DFT results

cuprite Cu2O (Pn-3m, cubic), diffusion of interstitial antimony, singly positive by HSE06 hybrid DFT (remark: The lowest form's or the saddle's largest moves, in the smaller cell and then in HSE06, add up to over 0.8 Å, so HSE06's value is less sure; In HSE06, in the smaller cell, the end of a hop relaxed to below the form that HSE06's barrier counts from, so that barrier may be too low by about 0.2 eV) -> E_mig for 3D diffusion 0.38 eV
bixbyite Y2O3 (Ia-3, cubic), diffusion of interstitial hafnium, net charge +4 by r2SCAN meta-GGA (remark: r2SCAN's barrier changed by -0.49 eV from the smaller supercell to the larger, so it may not be converged in the cell's size; In r2SCAN a form with the displaced host atom further from the guest, or the host further rearranged, lies up to 0.4 eV below the lowest compact form) -> E_mig for 3D diffusion 1.76 eV
Si, V_{Si}-mediated O_{Si} diffusion, singly negative, unpaired electrons: 1 by CCSD(T) embedded in RPA+ (remark: The program warned of excitonic_instability at the lowest form or on the highest hop, so an electronic state may not be the lowest; In HSE06 the form with 3 unpaired electrons is 0.09 eV lower, and its own barrier is 2.28 eV; The program warned of gap_may_close and lost_moment; The region's orbitals weren't clearly set apart from the rest in both structures, so the two regions may not be alike; this method missed its lab check) -> barrier to long-range migration in 3D 1.49 eV
rutile SnO2 (P42/mnm, tetragonal), diffusion of interstitial tungsten, net charge +6 by r2SCAN meta-GGA (remark: r2SCAN's barrier changed by -0.32 eV from the smaller supercell to the larger, so it may not be converged in the cell's size; In r2SCAN another form that isn't compact lies up to 0.2 eV below the one that the barrier counts from; The lowest form's or the saddle's largest moves, in the smaller cell and then in HSE06, add up to over 0.8 Å, so HSE06's value is less sure) -> migration energy for two-dimensional diffusion in the (0 0 1) plane 1.44 eV, three-dimensional diffusion barrier (upper limit) 2.14 eV
polar orthorhombic HfO2, diffusion of interstitial bromine, singly negative by HSE06 hybrid DFT (remark: In r2SCAN a form with the displaced host atom further from the guest, or the host further rearranged, lies up to 0.3 eV below the lowest compact form; this method missed its lab check) -> [0 0 1] migration barrier 1.06 eV
SrTiO3, N migration by the interstitial mechanism, tetragonal, charge +3 by CCSD(T) embedded in RPA+ (remark: this method missed its lab check) -> barrier height for (0 0 1) in-plane migration 0.39 eV
orthorhombic BiTi8O7 (Cmmm, orthorhombic), V_{O} migration, path: the easiest by r2SCAN on a learned potential's paths -> migration barrier Em 1.59 eV
3C-SiC, diffusion of interstitial gold, singly positive by HSE06 hybrid DFT (remark: this method missed its lab check) -> barrier to long-range migration in 3D 1.85 eV
zinc-blende BAs, diffusion of interstitial chlorine, singly positive by RPA+ on HSE06's orbitals (remark: this method missed its lab check) -> barrier to long-range migration in 3D 1.65 eV
corundum Al2O3, diffusion of interstitial chlorine, singly positive by CCSD(T) embedded in RPA+ (remark: this method missed its lab check) -> barrier to long-range migration in 3D 1.72 eV
AlN, diffusion of interstitial tin, net charge +4 by RPA+ on r2SCAN's orbitals (remark: r2SCAN's barrier changed by -0.40 eV from the smaller supercell to the larger, so it may not be converged in the cell's size; In r2SCAN a form with the displaced host atom further from the guest, or the host further rearranged, lies up to 0.5 eV below the lowest compact form; this method missed its lab check) -> barrier height for (0 0 1) in-plane migration 2.74 eV
fluorite-type CaF2 (Fm-3m, cubic), diffusion of interstitial palladium, net charge 0 by HSE06 hybrid DFT -> E_mig for 3D diffusion 0.79 eV
monoclinic ZrO2, diffusion of interstitial molybdenum, doubly positive, unpaired electrons: 2 by r2SCAN meta-GGA (remark: In HSE06 the form with 0 unpaired electrons is 0.13 eV lower, and its own barrier is 3.35 eV; this method missed its lab check) -> [1 0 1] migration barrier 2.56 eV
ZnSe, diffusion of interstitial indium, triply positive by HSE06 hybrid DFT (remark: this method missed its lab check) -> barrier to long-range migration in 3D 1.76 eV
ZnO (P63mc), Sn migration by the vacancy mechanism, wurtzite, on Zn's site, paired with a vacancy of Zn, charge 0 by r2SCAN meta-GGA -> migration energy for two-dimensional diffusion in the (0 0 1) plane 1.37 eV, max. ETS over solute jumps 1.09 eV, three-dimensional diffusion barrier (upper limit) 1.53 eV
ZnTe, diffusion of interstitial copper, singly positive by r2SCAN meta-GGA (remark: this method missed its lab check) -> barrier to long-range migration in 3D 0.27 eV
ZrSiO4, Cl migration by the interstitial mechanism, zircon-type, charge +1 by CCSD(T) embedded in RPA+ (remark: this method missed its lab check) -> [0 0 1] migration barrier 0.27 eV
orthorhombic Si2N2O (Cmc21, orthorhombic), diffusion of interstitial aluminum, singly positive by HSE06 hybrid DFT -> [0 0 1] migration barrier 0.57 eV
GaP, V_{Ga}-mediated Zn_{Ga} diffusion, net charge -4 by r2SCAN meta-GGA (remark: The guest and the vacancy have formal charges of one sign, so they may repel, and be kept together only by the definition) -> E_mig for 3D diffusion 2.04 eV, max. ETS over solute jumps 1.70 eV
zircon-type HfSiO4, diffusion of interstitial gold, singly negative by RPA+ on r2SCAN's orbitals (remark: this method missed its lab check) -> [0 0 1] migration barrier 0.43 eV
AlAs, V_{As}-mediated S_{As} diffusion, doubly negative by HSE06 hybrid DFT (remark: this method missed its lab check) -> barrier to long-range migration in 3D 2.76 eV
C, Al migration by the interstitial mechanism, diamond-cubic, charge +1 by CCSD(T) embedded in RPA+ -> barrier to long-range migration in 3D 0.51 eV
ordered zinc-blende SiGe, diffusion of interstitial boron, singly positive by RPA+ on HSE06's orbitals (remark: In earlier runs, with structures that HSE06 relaxed itself, its barrier was 0.72 eV, so r2SCAN's may not suit this or the later methods) -> barrier to long-range migration in 3D 0.60 eV
In2O3 (Ia-3), F migration by the interstitial mechanism, bixbyite, charge -1 by HSE06 hybrid DFT -> E_mig for 3D diffusion 1.78 eV
zinc-blende BN, diffusion of interstitial platinum, net charge 0 by HSE06 hybrid DFT (remark: this method missed its lab check) -> barrier to long-range migration in 3D 4.15 eV
orthorhombic BaNb2O6 (Pbam, orthorhombic), V_{Ba} migration, ion charge: 2, path: the easiest by HSE06 on a learned potential's paths -> migration barrier Em 2.96 eV
hexagonal Sc2AsSe (P63/mmc, hexagonal), V_{Se} migration, path: the easiest by r2SCAN on a learned potential's paths -> migration barrier Em 2.46 eV
TiO2, Ta migration by the vacancy mechanism, rutile, on Ti's site, paired with a vacancy of Ti, charge -3 by r2SCAN meta-GGA (remark: this method missed its lab check) -> [0 0 1] migration barrier 2.09 eV
cotunnite (PbCl2) (Pnma), Pb migration by the vacancy mechanism, charge: 2, path: the easiest by r2SCAN+rVV10 on a learned potential's paths -> migration barrier Em 0.88 eV
wurtzite BeO, diffusion of interstitial lithium, singly positive by RPA+ on r2SCAN's orbitals (remark: this method missed its lab check) -> barrier height for (0 0 1) in-plane migration 1.50 eV
ordered crystalline InGaZnO4, diffusion of interstitial sodium, singly positive by HSE06 hybrid DFT (remark: this method missed its lab check) -> [0 1 0] migration barrier 0.73 eV
ordered zinc-blende InGaAs2, diffusion of interstitial platinum, singly positive, unpaired electrons: 1 by HSE06 hybrid DFT (remark: The search reached its limit of time before it had tried every likely hop, so a lower path is likelier than usual) -> diffusion barrier (at least along [1 -1 0]) 0.72 eV